sapphire (Al2O3), Ca-vacancy pair (Ca_Al–v_O), in its lowest form at each charge by DD-r2SCAN (remark: not checked against measurements) -> Ω_rel at q = 0 8.7 Å³
cubic BAs (space group F-43m, No. 216), Nb-on-B substitution (Nb_B) by G0W0@r2SCAN + r2SCAN relaxation energies (remark: less sure for a partly filled d or f shell; a charge may not be stable; not converged with the cell's size; not checked against measurements) -> (1+/2+) CTL above the VBM 0.12 eV, (2-/1-) CTL above the VBM 2.05 eV
β-Si3N4(0001) surface terminated with 6.0 NH2 and 6.0 NH per nm², band of the Si-N stretch of NH2 bonded to Si (mixed with the motion of the slab's own bonds; 4 modes per cell) at the reacting site after the step Mo(CO)6 → Mo(CO)5* + CO, 1.5 nm² cell by rev-vdW-DF2 (remark: the product may have lower forms) -> avg. bond length (stretching bonds) 1.738 Å
amorphous oxide of Ga and Zn in the atomic ratio 1:2, Zn atom (neighbours O at 1.92, 1.94 and 2.27 Å; H at 1.58 Å; nearest metal Zn at 2.73 Å; 1.58 Å from the defect) at interstitial H (charge -1; as H on metal; nearest metals Zn at 1.6 Å, Zn at 2.0 Å, Zn at 2.7 Å, Zn at 2.9 Å and Zn at 3.0 Å) by HSE06 on r2SCAN geometries (remark: such values missed their lab check; a learned potential made the glass; usually not the lowest form at this charge; includes a lasting rearrangement of the glass) -> nuclear quadrupole coupling constant C_Q of ⁶⁷Zn 36.7 MHz, EFG asymmetry parameter η 0.84
the gas-phase dissociative ionization e⁻ + ZnMe(NMe2) → ZnMe + NMe2⁺ (rearranged) + 2 e⁻ by B2GP-PLYP-D3(BJ)//ωB97X-D3(BJ) (remark: not checked against measurements) -> thermochemical onset at 0 K 8.71 eV
free-standing 4-cation-layer film of hexagonal P-3m1 La2O3 with (10-10) faces, indexed on a 3.9 × 3.9 × 6.1 Å cell, 2×1 cell, with 2 HF taken up on each face per 48 Å² cell by one-shot HSE06 on r2SCAN+rVV10 orbitals and geometries (remark: this method missed its lab check; sensitive to the arrangement of H; the k-mesh can miss a band edge) -> ionisation energy from the bulk band edge (mean of both faces) 6.71 eV
bare Al(111) substrate, ordered monolayer of the alkyne C8H6 (R-C≡CH → RCC* + ½ H2, R = phenyl), 3.63 molecules per nm², 1 per cell by rev-vdW-DF2 (remark: this kind of calculation missed its lab check; such changes were mostly too negative; a thicker slab binds a little more weakly) -> coating-induced work function change -1.01 eV
Ge(111), with one H on each top Ge atom, etch step (*Ge)GeF3 + HF(g) + H2O(g) → *GeH + GeF4(g) + H2O(g) (HF breaking the last Ge-Ge back bond, with H2O as the proton's relay; once the site has reacted with 2 HF), 1.25 nm² cell by HSE06-D3(BJ)//r2SCAN+rVV10 with a ωB97M-V cluster correction (remark: r2SCAN+rVV10 missed its lab check on barriers; a barrierless path may exist; a lower path may exist; may include the relief of strain in an etched pit; other bonds change too) -> reverse barrier from the adsorbed products 1.07 eV
free-standing (001) slab of tetragonal (P42/nmc) HfO2 with 6 cation layers, indexed on a 3.6 × 3.6 × 5.2 Å cell, at -3% biaxial strain, bare by one-shot HSE06 on r2SCAN+rVV10 orbitals and geometries (remark: not checked against measurements; it may have no barrier to the lower form; only metastable) -> E_surf (mean of both faces, relative to the equally strained crystal) 1.23 J m⁻², energy difference ΔE relative to the undeformed monoclinic (P21/c) bulk crystal 585.8 meV per cation
rhombohedral AlLaO3 (space group R-3c, No. 167), F-vacancy pair (F_O–v_O), in the lowest form on its migration path by PBEsol (remark: rough, as the host's stress is far from linear; the pair may not be bound; a rival form or path lies close; not checked against measurements) -> lowest principal value of the force dipole tensor at defect charge q = +3, Fermi level at the top of the valence band (positive when it dilates the crystal) -0.4 eV, intermediate principal value of the elastic dipole tensor (positive = expansive) for charge state +3, Fermi level at the VBM 2.5 eV, P_max(q = +3, EF = E_VBM), largest eigenvalue of the elastic dipole tensor (positive = expansion) 5.5 eV
Hf0.5Zr0.5O2 in the polar orthorhombic Pca2_1 structure with Al replacing 3.12% and Sc replacing 3.12% of the cations, charge-balanced by vacancies on 1.56% of the O sites, stress-free, one quasi-random Hf15Zr15AlScO63 cell, lowest unconstrained path found for polarization reversal in 32 formula units by LDA (remark: not checked against measurements) -> polarization switching barrier 30.7 meV per formula unit
amorphous 1:4:1 indium-gallium-zinc oxide, In atom (bonded to 6 O at 2.14 to 2.24 Å), defect-free, quenched sample 8 by r2SCAN with semicore states (remark: such values missed their lab check, which had only other elements; a learned potential made the glass) -> C_Q(¹¹⁵In) -138 MHz
Al2O3/Al0.25Ga0.75N(0001) interface with a nearby oxygen vacancy, 1.1 Å into the amorphous Al2O3 from interface 1, the Ga face, (0001), of Al0.25Ga0.75N against Al2O3, total charge 0, reaction: the O vacancy + H2 → 2 H on its cations by r2SCAN+rVV10 (remark: one path at one site in one model; the start was held apart, and is no minimum; not checked against measurements) -> initial-state energy relative to the isolated neutral site and gas-phase H2 0.96 eV
wurtzite-structure GaN containing 4.17 at.% beryllium and 4.17 at.% silicon relative to total cations, stress-free, one quasi-random Ga44Be2Si2N48 cell, single domain by LDA (remark: the same calculation in r2SCAN+rVV10 missed its lab check) -> piezoelectric strain constant d33 2.6 pm/V, piezoelectric strain constant d31 -1.4 pm/V, piezoelectric strain constant d15 -3.1 pm/V, d33,f piezo coefficient of a clamped thin film (c-axis direction) 1.89 pm/V
In on Hf's site near the interface of amorphous HfO2 on amorphous In3GaZn2O8, 2.1 Å into the amorphous HfO2 from interface 2, at a site bonded to 7 O by TASK (remark: one site in one model; shallow levels aren't counted) -> most stable defect charge state with the Fermi energy at the amorphous In3GaZn2O8 valence-band edge 1 e, defect charge state with the Fermi level at the conduction band edge of amorphous In3GaZn2O8 -1 e
an O vacancy near the interface of nitrided SiO2 on the polar faces of 4H-SiC, 5.4 Å into the amorphous SiO2 from interface 2, the C face, (000-1), of 4H-SiC against nitrided SiO2, at a site bonded to 2 Si by TASK (remark: one site in one model; the carrier is trapped on other atoms nearby; its rebonding leaves an atom further out short of a bond; not converged with the cell's size; the same calculation in HSE06 missed its lab check) -> effective correlation energy U_eff at charge state +1 1.45 eV